Calculated properties

r2SCAN run on Ta [Im-3m], in uniaxial strain normal to (111), lateral lattice held finished: stiffness of the softest long-wavelength acoustic wave (at 21% tensile strain) = 15.8 GPa, stiffness of the softest long-wavelength acoustic wave (at 24% tensile strain) = 13.9 GPa
r²SCAN + T-matrix and Boltzmann transport run on zinc-blende GeSi [F-43m], Er on Si's site, ordered model, charge +1, Er relaxed off the site, no free-carrier scattering, 1e20 defects/cm³ (remark: this method missed its lab check on dopants that give free carriers; rough, as its electronic state depends on the k-points; the real, disordered material conducts heat much less well; sensitive to a small gap between the defect's levels) finished: mean phonon-defect scattering rate from the force-constant change alone (0.5 THz) = 0.076 ns⁻¹, mean phonon-defect scattering rate from the force-constant change alone (1 THz) = 1.4 ns⁻¹, mean phonon-defect scattering rate from the force-constant change alone (1.5 THz) = 21 ns⁻¹, mean phonon-defect scattering rate from the force-constant change alone (2 THz) = 100 ns⁻¹, mean phonon-defect scattering rate from the force-constant change alone (3 THz) = 130 ns⁻¹, mean phonon-defect scattering rate from the force-constant change alone (4 THz) = 100 ns⁻¹
PBEsol run on isolated Al adatom on Al(111) with in-surface Zn at a concentration of 1/4 ML (remark: the same calculation in r2SCAN+rVV10 missed its lab check on metal adatoms; the added element's arrangement is assumed) finished: adsorption energy from the free atom (negative if bound) = -3.007 eV
LAK on r²SCAN geometries run on amorphous In-Ga-Zn-O (In:Ga:Zn = 5:1:3), Zn atom (bonded to 4 O at 1.92 to 2.10 Å), defect-free, quenched sample 3 (remark: such values missed their lab check; a learned potential made the glass) finished: quadrupole coupling C_Q of ⁶⁷Zn = -23.8 MHz